At the DFT (PBEsol) level, KTaO3 (Pm-3m) (-2.4% biaxial strain in the (001) plane) shows an electron effective mass of 0.37 electron masses. In the lab, unstrained KTaO3 (perovskite, Pm-3m) shows an electron mass of 0.8 m_e (density-of-states, Seebeck coefficient).
At the DFT-LDA level, GaAl₂PSb₂ (Cm, no. 8) shows an electron effective mass of 0.23 electron masses.
According to DFT (PBE), dolomite CaMgC₂O₆ (R-3, no. 148) (at 6 GPa) has an electron effective mass of 1.96 electron masses.
At the GLLB-SC level, rocksalt CsF (-3% biaxial strain in the (001) plane) (remark: doubtful) shows an electron effective mass of 0.61 electron masses.
According to DFT (PBE), rocksalt MgO has an electron effective mass of 0.34 electron masses.
According to GLLB-SC, cubic BaF2 (Fm-3m) has an electron effective mass of 0.52 electron masses.
According to DFT (PBEsol), B1 NaH has an electron effective mass of 0.46 electron masses.
At the DFT (PBE) level, NaTaN2 (R-3m) (-2.4% biaxial strain in the (11-20) plane) (remark: doubtful) shows an electron effective mass of 0.58 electron masses.